Calculated properties

Task: estimate the transition-state theory on rev-vdW-DF2//r2SCAN+rVV10 result for the reaction O-H* + MoOCl4 → O-MoOCl3* + HCl (first ligand exchange) on hydroxylated α-Al2O3(0001), with 15.3 bridging OH per nm² (1.37 nm² cell) (remark: r2SCAN+rVV10 missed its lab check on barriers; a lower path may exist; the products lie above the transition state).
Answer: common logarithm of the barrier-crossing frequency per free site, in s⁻¹, from the gas at 1 Torr and 300 °C 4.4, common logarithm of the barrier-crossing frequency per free site, in s⁻¹, from the gas at 1 Torr and 400 °C 3.9, lg(k/s⁻¹), intermediate → TS, at 100 °C 7.8, lg(k/s⁻¹), intermediate → TS, at 200 °C 8.9, lg(k/s⁻¹), intermediate → TS, at 300 °C 9.6 and lg(k/s⁻¹), intermediate → TS, at 400 °C 10.2